Calculated properties

solid Bi(C7H14NS2)3 (C7H14NS2 has SMILES CCCCN(CC)C(=S)[S-]), molecular crystal, space group P-1, 2 formula units per primitive cell
functional: r2SCAN+rVV10//rev-vdW-DF2
remark: the same calculation in rev-vdW-DF2 missed its lab check on differences between like compounds
static sublimation energy (no vibrations): 261.2 kJ/mol
sublimation enthalpy at 298 K (estimated as the static energy minus 2RT): 256.3 kJ/mol

amorphous In-Ga-Zn-O (In:Ga:Zn = 3:1:1), O atom (bonded to 1 In, 1 Ga and 1 Zn at 1.83 to 2.06 Å), defect-free, melt-quenched sample 3
functional: r2SCAN with semicore states
remark: such values missed their lab check; a learned potential made the glass
quadrupole coupling C_Q of ¹⁷O: 5.70 MHz

a-SiO$_2$ functionalized with OH at 4.1 groups/nm², O atom (in C4H11O3Si; bonded to C and Si) of the adsorbed product of the step O-Si(OEt)3* + H2O → O-Si(OH)(OEt)2* + EtOH (earlier: Si(OEt)4 binds at O-H and loses OEt as EtOH), adsorbate coverage of 0.69 per nm²
functional: PBEsol ΔSCF on r2SCAN+rVV10 geometries
remark: not checked against measurements; one small patch, and a learned potential made the glass; the surface is metastable, as it has a lower form; the product may have lower forms
core-level O 1s binding-energy shift (relative to O bonded to C and Si in gaseous Si(OEt)4): 0.20 eV

hexagonal LiB (space group P6$_3$/mmc)
functional: TASK
remark: not checked against measurements; the lattice has imaginary phonons at 295 K in one or more functionals
product ρλ of resistivity and mean free path (constant mean free path, along a): 72.4 ×10⁻¹⁶ Ω m²
product ρλ of resistivity and mean free path (constant mean free path, along c): 6.78 ×10⁻¹⁶ Ω m²
product ρλ of resistivity and mean free path (constant mean free path, averaged over directions): 17.1 ×10⁻¹⁶ Ω m²

aqueous-phase scission of the tin–oxygen bond in Sn(OH)$_2$F-OSn(OH)$_3$ (a molecular model for SnO$_2$) by HF, 3 added explicit waters, c(etchant) = 1 mol/L, via initial addition of the new group to the metal
functional: PBE0-D3(BJ)/SMD//B3LYP-D4
remark: this method missed its lab check; no saddle was found, so a constrained structure stands in for it; includes the metal's uptake of water; the metal may hold too few waters; forms with a further bridge, which can be much lower, were left out
Gibbs energy of the second transition state relative to the separated reactants (Sn-O breaks, 25 °C): -46.6 kJ/mol

amorphous InGaZnO$_4$ generated with a cooling rate of 270 K/ps, O atom (bonded to 1 In, 1 Ga and 2 Zn at 1.86 to 2.26 Å), defect-free, melt-quenched sample 8
functional: LAK on r2SCAN geometries
remark: such values missed their lab check; a learned potential made the glass
quadrupole coupling C_Q of ¹⁷O: 1.64 MHz

free pair of neutral cadmium and thallium atoms, lowest state found, E$_{int}$/V$_{nn}$, with V$_{nn}$ the nuclear repulsion energy
functional: scalar-relativistic r2SCAN
remark: not checked against measurements; lacks spin-orbit coupling, which matters here
screening function (2 Å apart): 0.000168
screening function (2.2 Å apart): 6.81e-05
screening function (2.4 Å apart): 1.84e-05
screening function (2.6 Å apart): -5.7e-06
screening function (2.8 Å apart): -1.61e-05

wurtzite Al0.67Sc0.33N with La on 12.5% of the cation sites, stress-free, one quasi-random Al26Sc16La6N48 cell
functional: r2SCAN+rVV10
effective coordination number of N: 3.5
mean bond length of N: 1.983 Å

tetragonal (P4mm) KNbO$_3$(001) sandwiched between LaO-terminated LaNiO$_3$(001) electrodes under short-circuit conditions, 17 cation planes thick, ending in NbO2, cubic perovskite LaNiO3 strained to fit the film, abrupt single-domain model, planes counted from the interface that the polarization points away from
functional: r2SCAN+rVV10
remark: not checked against measurements
density of states at the Fermi level in cation plane 1: 0.50 per eV per cation
density of states at the Fermi level in cation plane 2: 0.0036 per eV per cation
density of states at the Fermi level in cation plane 3: 0.13 per eV per cation
density of states at the Fermi level in cation plane 4: 0.0020 per eV per cation
density of states at the Fermi level in cation plane 5: 0.16 per eV per cation
density of states at the Fermi level in cation plane 6: 0.0030 per eV per cation

stack of α-In2Se3-type Ga2Se3 (fourfold side up), α-In2Se3-type Ga2Se3 (fourfold side down) and α-In2Se3-type Ga2Se3 (fourfold side down) (bottom to top) in AcBbA BaAcB AbBcA stacking, stacking written from the bottom layer up, anion sites capitalized
functional: DFT-LDA
remark: not checked against measurements; rough, as the gap is nearly or fully closed
mean electrostatic potential at layer 2's atoms minus layer 1's (from the bottom): 103.4 mV
mean electrostatic potential at layer 3's atoms minus layer 2's (from the bottom): -884.7 mV

cubic AlNi (space group Pm-3m), hydrogen trapped by the nickel vacancy
functional: PBEsol on rescaled r2SCAN geometries
remark: not checked against measurements
log10 of the vacancies per host atom needed to trap half of the H (100 °C): -5.1
log10 of the vacancies per host atom needed to trap half of the H (400 °C): -3.0
log10 of the vacancies per host atom needed to trap half of the H (800 °C): -2.1

monoclinic HfO$_2$ (space group P2$_1$/c), monoclinic baddeleyite phase, a < b < c, β = 100°, sheared on the (110) plane in the [001] direction, other stresses relaxed to zero
functional: r²SCAN
distance between the Hf-O neighbours that the load stretches most (at 0% shear strain): 2.239 Å
distance between the Hf-O neighbours that the load stretches most (at 1.4% shear strain): 2.255 Å
distance between the Hf-O neighbours that the load stretches most (at 3.5% shear strain): 2.277 Å
distance between the Hf-O neighbours that the load stretches most (at 7% shear strain): 2.319 Å
distance between the Hf-O neighbours that the load stretches most (at 10.5% shear strain): 2.370 Å
distance between the Hf-O neighbours that the load stretches most (at 12.2% shear strain): 2.413 Å

ZrAl (space group Cmcm), interstitial Cl
functional: RPBE
remark: not checked against measurements
formation energy relative to that of Cl's most stable site (extreme Zr-rich limit, where a native defect costs no energy): 1.31 eV
formation energy relative to that of Cl's most stable site (extreme Al-rich limit, where a native defect costs no energy): 0.13 eV
formation energy relative to that of Cl's most stable site (chemical potentials midway between their two extremes): 0.72 eV

previously adsorbate-free (110) face of rutile-structure SnO$_2$ loaded with 4.7 HCl per square nanometer, removal of one surface atom as H2O(g), cell area 1.29 nm²
functional: rev-vdW-DF2//r2SCAN+rVV10
remark: not checked against measurements; an upper bound; sensitive to the slab's thickness
removal energy (at the easiest site found, with any ligands taken from the surface): 1.62 eV

diamond cubic Si (space group Fd-3m), Pd on Si's site next to interstitial H, charge 0, spin 1/2, about C1 symmetry, nucleus: Si with 4 Si at 2.35 to 2.36 Å, 3.85 Å from the atom with the most spin
functional: r2SCAN on HSE06 geometries
net spin on the atom (in its Voronoi cell): 0.028 electrons

hydrogen-covered 4H-SiC(000-1), reaction H(g) + H* → H2(g) (abstraction by a radical) at a surface C atom, surface supercell of 0.98 nm²
functional: rev-vdW-DF2//r2SCAN+rVV10
remark: not checked against measurements
adsorption energy before reaction (negative if bound): -0.10 eV
reaction energy (from the separated reactants to the separated products): -0.34 eV
reaction energy (from the separated reactants to the adsorbed products, before desorption): -0.42 eV
desorption energy of the gaseous product: 0.08 eV

a free-standing (0001) film of 6 cation layers cut from wurtzite (P63mc) AlN, 2×2 cell, with 3 × (Cl⁻ added on the positive face and H⁺ added on the negative face) per 33 Å² cell
functional: LDA on r2SCAN+rVV10 geometries
remark: not checked against measurements; sensitive to the arrangement of H
vacuum level at the polarization's positive face minus that at its negative face: 4.28 eV

Zr2Ni2Sn (space group P4/mbm), r2SCAN structure
functional: r2SCAN + spin-orbit coupling + Boltzmann transport with a constant mean free path
remark: not checked against measurements
transverse orbital magnetoresistance Δρ/ρ (averaged over three axes, with field times mean free path at 100 T nm): 1.4 %
transverse orbital magnetoresistance Δρ/ρ (averaged over three axes, with field times mean free path at 1000 T nm): 48 %
longitudinal orbital magnetoresistance Δρ/ρ (averaged over three axes, with field times mean free path at 100 T nm): 0.64 %
longitudinal orbital magnetoresistance Δρ/ρ (averaged over three axes, with field times mean free path at 1000 T nm): 18 %

gaseous HfCl2(NMe2)2⁺, doublet, cation of: dichlorobis(dimethylamido)hafnium
functional: ωB97X-D3(BJ)
Hf-Cl distance (center to ligand): 2.319 Å
shortest Hf-N distance (center to ligand): 1.979 Å
longest Hf-N distance (center to ligand): 2.170 Å
Cl-Hf-Cl angle: 121 degrees
smallest Cl-Hf-N angle: 106 degrees
largest Cl-Hf-N angle: 113 degrees

Al$_3$Ta thermal ALD (TaF$_5$/purge/AlH$_3$(N(CH$_3$)$_3$)/purge) on Al-terminated Al$_3$Ta(110), doses: 10 Pa for 2 s then 100 Pa for 10 s, with 5 s purges
functional: a mean-field microkinetic model on r2SCAN+rVV10//rev-vdW-DF2 (worse than guessing on published processes)
remark: this model missed its lab check; some by-products' volatility is assumed; the cycles deposit an excess of the co-reactant's metal, off the film's composition; the co-reactant alone keeps depositing its own metal
net Al growth per cycle (400 °C): 380000 atoms/nm²
net Ta growth per cycle (400 °C): 4.0 atoms/nm²

amorphous Si$_3$N$_4$ with surface densities of 4.3 NH$_2$ and 4.3 NH per nm², reaction N-H* + Ru(EtCp)2 → N-Ru(EtCp)* + EtCpH (Ru(EtCp)2 = bis(ethylcyclopentadienyl)ruthenium) at a full inhibitor layer of acetylacetone (enol) (bound by Hacac + NH2* → C5H7O2* + NH3; 3.4 per nm²), less one molecule per cell,, lateral cell area 1.16 nm², under 10 Pa of gas
functional: transition-state theory on HSE06-D3(BJ)//r2SCAN+rVV10
remark: not checked against measurements; its edge-sharing tetrahedra may be unusually reactive; one patch of a glass that a learned potential made; the slab has a lower form; with estimated vibrations
log10 of the net rate per site in s⁻¹, ignoring competing reactions (150 °C): -34.9
log10 of the net rate per site in s⁻¹, ignoring competing reactions (250 °C): -28.5
log10 of the net rate per site in s⁻¹, ignoring competing reactions (350 °C): -24.1

amorphous In-Ga-Zn oxide (In:Ga:Zn = 2:2:1), In atom (bonded to 5 O; 3.16 Å from the defect) at interstitial H (charge -1; as a hydroxyl; nearest metals Ga at 2.4 Å, In at 2.6 Å, In at 2.7 Å, In at 3.2 Å and In at 3.2 Å)
functional: LAK on r2SCAN geometries
remark: such values missed their lab check, which had only other elements; a learned potential made the glass; metals trap two of the electrons, and in HSE06 such forms are almost never as stable as charge +1; includes a lasting rearrangement of the glass; the sign means little, as η is near 1
quadrupole coupling C_Q of ¹¹⁵In: 98 MHz

CH$_3$CHCH$_2$ on the Si-terminated C49-TiSi$_2$(021) surface (a < c < b)
functional: optB88-vdW//rev-vdW-DF2
remark: the same calculation in rev-vdW-DF2 missed its lab check on binding energies
harmonic free energy of adsorption at 10 Pa (200 °C): 0.24 eV
harmonic free energy of adsorption at 10 Pa (300 °C): 0.51 eV
harmonic free energy of adsorption at 10 Pa (400 °C): 0.78 eV

amorphous In-Ga-Zn oxide (In:Ga:Zn = 4:1:1), defect-free
functional: LAK on r2SCAN geometries
remark: such values missed their lab check; a learned potential made the glass
mean size of the quadrupole coupling C_Q of ¹⁷O (mean over 4 quenched samples): 3.01 MHz
mean size of the quadrupole coupling C_Q of ¹⁷O (lowest of 4 quenched samples): 2.80 MHz
mean size of the quadrupole coupling C_Q of ¹⁷O (highest of 4 quenched samples): 3.15 MHz
scatter (1σ) of the mean size of the quadrupole coupling C_Q of ¹⁷O (over 4 quenched samples): 0.15 MHz
mean size of the quadrupole coupling C_Q of ⁶⁷Zn (mean over 4 quenched samples): 24.5 MHz
mean size of the quadrupole coupling C_Q of ⁶⁷Zn (lowest of 4 quenched samples): 22.1 MHz